{"formula": "amorphous Ge20Te67S13", "xc": "r²SCAN+rVV10", "remark": "a learned potential made the glass", "dens. [g/cm^3]": 5.108, "E-modulus [GPa]": 19.863, "mean coordination number": 2.503, "average bond length [angstrom]": 2.629, "formation energy [eV/atom]": 0.018}
{"formula": "a-Zr0.59Hf0.41O1.854N0.098", "xc": "r²SCAN+rVV10", "remark": "a learned potential made the glass", "dens. [g/cm^3]": 7.154, "E-modulus [GPa]": 149.516, "average coordination number of the cations": 6.411, "average bond length [angstrom]": 2.124, "formation energy [eV/atom]": -3.578}
{"formula": "amorphous Hf48Y20Al17La15 oxynitride with 50% N", "xc": "r²SCAN+rVV10", "remark": "a learned potential made the glass", "harmonic specific heat at 100 K [J/(g K)]": 0.134, "harmonic specific heat at 150 K [J/(g K)]": 0.194, "harmonic specific heat at 200 K [J/(g K)]": 0.242, "harmonic specific heat at 250 K [J/(g K)]": 0.277, "harmonic specific heat at 300 K [J/(g K)]": 0.304, "harmonic specific heat at 400 K [J/(g K)]": 0.337}
{"formula": "amorphous 56.3SiO2-19.8La2O3-24SrO (mol%)", "xc": "DFT-HSE06", "remark": "a learned potential made the glass", "computed E_g (with band tails) [eV]": 5.573}
{"formula": "amorphous Ti55Ta45 oxide", "xc": "r²SCAN+rVV10", "remark": "a learned potential made the glass", "300 K min. thermal conductivity (Cahill-Pohl) [W m⁻¹ K⁻¹]": 0.93, "κ_min (Cahill-Pohl, high-T limit) [W m⁻¹ K⁻¹]": 1.0, "speed of sound (longitudinal) [km s⁻¹]": 4.83, "transverse acoustic velocity [km s⁻¹]": 2.61}
{"formula": "amorphous 59B2O3-23P2O5-18Al2O3 (mol%)", "xc": "r²SCAN+rVV10", "remark": "a learned potential made the glass", "harmonic specific heat at 500 K [J/(g K)]": 1.09, "harmonic specific heat at 600 K [J/(g K)]": 1.18}
{"formula": "amorphous 30.5Bi2O3-25.8Ta2O5-43.8HfO2 (mol%)", "xc": "r²SCAN+rVV10", "remark": "a learned potential made the glass", "harmonic specific heat at 500 K [J/(g K)]": 0.300, "harmonic specific heat at 600 K [J/(g K)]": 0.309}
{"formula": "a-Sb32Te68", "xc": "r²SCAN+rVV10", "remark": "a learned potential made the glass; its conductivities tend to be high", "300 K min. thermal conductivity (Cahill-Pohl) [W m⁻¹ K⁻¹]": 0.23, "κ_min (Cahill-Pohl, high-T limit) [W m⁻¹ K⁻¹]": 0.23, "speed of sound (longitudinal) [km s⁻¹]": 2.21, "transverse acoustic velocity [km s⁻¹]": 1.16}
{"formula": "amorphous 57.1ZrO2-19Al2O3-23.8HfO2 (mol%)", "xc": "r²SCAN+rVV10", "remark": "a learned potential made the glass", "electronic dielectric constant": 4.15, "static permittivity ε_s": 20.4}
{"formula": "amorphous 90.7SiO2-9.3P2O5 (mol%)", "xc": "r²SCAN+rVV10", "remark": "a learned potential made the glass; this method failed its lab check; its conductivities tend to be low", "Allen-Feldman thermal conductivity at 100 K [W m⁻¹ K⁻¹]": 0.420, "Allen-Feldman thermal conductivity at 150 K [W m⁻¹ K⁻¹]": 0.586, "Allen-Feldman thermal conductivity at 200 K [W m⁻¹ K⁻¹]": 0.704, "Allen-Feldman thermal conductivity at 250 K [W m⁻¹ K⁻¹]": 0.790, "Allen-Feldman thermal conductivity at 400 K [W m⁻¹ K⁻¹]": 0.949, "Allen-Feldman thermal conductivity at 500 K [W m⁻¹ K⁻¹]": 1.01}
{"formula": "a-C59H20Si11O10 (2.711 g/cm3)", "xc": "r²SCAN+rVV10", "remark": "a learned potential made the glass; the glass is under strong stress", "300 K min. thermal conductivity (Cahill-Pohl) [W m⁻¹ K⁻¹]": 1.9, "κ_min (Cahill-Pohl, high-T limit) [W m⁻¹ K⁻¹]": 3.5, "speed of sound (longitudinal) [km s⁻¹]": 11.2, "transverse acoustic velocity [km s⁻¹]": 6.43}
{"formula": "amorphous Si79Zr21 oxynitride with 56% N", "xc": "r²SCAN+rVV10", "remark": "a learned potential made the glass", "dens. [g/cm^3]": 3.461, "E-modulus [GPa]": 160.055, "average coordination number of the cations": 4.370, "average bond length [angstrom]": 1.830, "formation energy [eV/atom]": -1.962}